Computed values

Calculations on inward hopping of O atoms at the CoSi(100) surface with Co/Si termination (adsorbed oxygen at 10.3 atoms per nm² (8 per cell), only the most loosely bound atom leaving the adlayer, from its most favorable surface site to its most favorable site at most 2.15 Å below the surface) with r2SCAN+rVV10 + harmonic transition-state theory on rescaled rev-vdW-DF2 geometries and vibrations (remark: not checked against measurements; the slab may have a lower magnetic state; metastable, as a structure with a displaced host atom lies lower; the highest saddle may be that of a move along the surface; the saddle leads to a state with another adatom moved) yield a base-10 logarithm of the rate constant in s⁻¹ at 200 °C of -4.2, a base-10 logarithm of the rate constant in s⁻¹ at 300 °C of -1.1 and a base-10 logarithm of the rate constant in s⁻¹ at 400 °C of 1.0.
With DD-PBE0 on HSE06 geometries, we obtain for Au replacing Al (Au_{Al}) in alpha-Al₂O₃ [R3̄c] (charge 0, spin 1, about C3 symmetry, nucleus: Al with 6 O at 1.82 to 1.99 Å, 3.25 Å from the atom with the most spin, mean of 3 alike) a quadrupole coupling constant CQ(²⁷Al) of -3.39 MHz and a local spin population from Voronoi analysis of 0.000 electrons.
Calculations on wurtzite GaN alloyed with Mg and Ge at 25% and 25% of the cation sites, respectively (0 GPa, one Ga₂₄Mg₁₂Ge₁₂N₄₈ quasirandom supercell, lowest of the unconstrained ferroelectric switching paths found, 48 formula units) with LDA (remark: not checked against measurements) yield an energy barrier for polarization reversal of 105.0 meV per formula unit.
Calculations on the band of the antisymmetric C-H stretch of CH3 bonded to N (the highest in wavenumber of 3 such; 2 modes per cell) at the reacting site after the step Ti(NMe2)4 → Ti(NMe2)3* + NMe2* on uncovered (111) face of iridium (in-plane cell area of 1.0 nm²) with rev-vdW-DF2 (remark: such values missed their lab check in r2SCAN+rVV10; the product may have lower forms) yield an intensity-weighted centroid of the harmonic frequencies of 3048 1/cm.
With optB88-vdW//rev-vdW-DF2, we obtain for Al(C₂H₅)₃ adsorbed at Al/Ni-terminated NiAl(110) with 1.2 nm⁻² of pre-adsorbed iPr-dad (1.64 nm² cell, iPr-dad: 1,4-diisopropyl-1,4-diazabutadiene) (remark: the same calculation in rev-vdW-DF2 missed its lab check on clean surfaces; the clean surface's cell may differ in width) an adsorption energy difference from the bare surface (positive if weaker) of -0.09 eV.
Calculations on La-doped antipolar orthorhombic Pbca HfO₂ with 6.25% La on the cation sites and 1.56% charge-compensating O vacancies on the O sites (on a (111) polar-phase template at -1% epitaxial strain, in its own energetically favored orientation, one Hf₃₀La₂O₆₃ quasirandom configuration) with HSE06 on r2SCAN+rVV10 geometries (remark: not checked against measurements) yield a ΔE relative to the polar Pca2_1 film of -3.8 meV per formula unit.
With PBEsol on rescaled r2SCAN geometries, we obtain for F trapped at a vacancy of N in Ta4N3 [I4/mmm] (the lowest of the inequivalent N sites) (remark: not checked against measurements; includes the vacancy's move to another kind of site) a log10 of the vacancy-to-host-atom ratio at which half of the fluorine is trapped at 100 °C of -11.2, a log10 of the vacancy-to-host-atom ratio at which half of the fluorine is trapped at 400 °C of -6.3 and a log10 of the vacancy-to-host-atom ratio at which half of the fluorine is trapped at 800 °C of -3.9.
Calculations on a Nb–Lu defect pair (Nb_{Hf}–Lu_{Hf}) in monoclinic HfO₂ (charge +1, spin 1/2, about C1 symmetry, nucleus: O with 2 Hf at 2.14 to 2.16 Å and 1 Lu at 2.33 Å, with the most spin) with PBEsol on HSE06 geometries yield an isotropic ¹⁷O hyperfine constant A_iso of -17.2 MHz, an A_dip(¹⁷O) (A∥ = A_iso + 2A_dip) of -67.7 MHz, an electric quadrupole interaction constant eQV_zz/h of O-17 of -7.54 MHz and a local spin population from Voronoi analysis of 0.464 electrons.